Computed values

## Ca2Ga2I [P63/mmc]
r²SCAN, from the Fermi surface results
mean plasma frequency: 2.09 eV

## HfBe12 [I4/mmm]
r²SCAN, from the Fermi surface results
mean plasma frequency: 5.46 eV

## PbNb6S8 [P-3]
r²SCAN+rVV10, from the Fermi surface results
mean plasma frequency: 2.18 eV

## Hf2CS MAX phase
r²SCAN, from the Fermi surface results
mean plasma frequency: 3.41 eV

## Y2Tl3O2 [I4/mmm]
r²SCAN+rVV10, from the Fermi surface results
mean plasma frequency: 5.36 eV

## RbZr4S8 [I4/m]
r²SCAN+rVV10, from the Fermi surface results
mean plasma frequency: 1.78 eV

## In10Pb3Te3 [P4/mmm]
r²SCAN+rVV10, from the Fermi surface results
mean plasma frequency: 5.20 eV

## Mn3RuN [Pm-3m]
r²SCAN, from the Fermi surface results
mean plasma frequency: 2.85 eV

## La5B2N6 [C2/m]
r²SCAN+rVV10, from the Fermi surface results
mean plasma frequency: 1.94 eV

## ThTe [P-6m2]
r²SCAN+rVV10, from the Fermi surface results
mean plasma frequency: 1.54 eV

## BaBi3 [Pm-3m]
r²SCAN, from the Fermi surface results
mean plasma frequency: 6.28 eV

## NaPdH4 [Cmmm]
r²SCAN+rVV10, from the Fermi surface results
mean plasma frequency: 3.07 eV

## PbTaSe2 [P-6m2]
r²SCAN+rVV10, from the Fermi surface results
mean plasma frequency: 4.33 eV

## TiW2NiB3 [C2/m]
r²SCAN+rVV10, from the Fermi surface results
mean plasma frequency: 3.19 eV

## Y5RuGa [P-1]
r²SCAN, from the Fermi surface results
mean plasma frequency: 1.52 eV

## Th3Pt4 [R-3]
r²SCAN, from the Fermi surface results
mean plasma frequency: 2.76 eV

## CsZr3Bi3Te [R-3m]
r²SCAN, from the Fermi surface results
mean plasma frequency: 1.88 eV

## Ni3P [R3]
r²SCAN, from the Fermi surface results
mean plasma frequency: 2.45 eV

## ZrPdAs [Pnma]
r²SCAN, from the Fermi surface results
mean plasma frequency: 2.45 eV

## LaPtH4 [Immm]
r²SCAN+rVV10, from the Fermi surface results
mean plasma frequency: 3.31 eV

## MgAu2Al [Fm-3m]
r²SCAN, from the Fermi surface results
mean plasma frequency: 8.71 eV

## Zr3Te [I-4]
r²SCAN, from the Fermi surface results
mean plasma frequency: 1.39 eV

## Zr3AsSe3 [Pm-3m]
r²SCAN, from the Fermi surface results
mean plasma frequency: 4.74 eV

## NbVAs [P-62m]
r²SCAN, from the Fermi surface results
mean plasma frequency: 1.86 eV